{"formula": "amorphous InGaZnO4 with a low mass density of 5.24 g cm⁻³", "case": "O atom (bonded to 1 In, 1 Ga and 2 Zn; to 1 In, 1 Ga and 1 Zn without the defect; 2.79 Å from the defect) at an O vacancy (charge +2; the missing O was bonded to 1 In, 1 Ga and 1 Zn; nearest metals In at 1.8 Å, Zn at 2.1 Å, Ga at 2.5 Å, Zn at 2.8 Å and Zn at 3.1 Å)", "xc": "DFT (r2SCAN)", "remark": "such values missed their lab check; a learned potential made the glass; includes a lasting rearrangement of the glass", "¹⁷O quadrupole coupling constant (C_Q) [MHz]": -2.69, "quadrupole asymmetry parameter η": 0.39}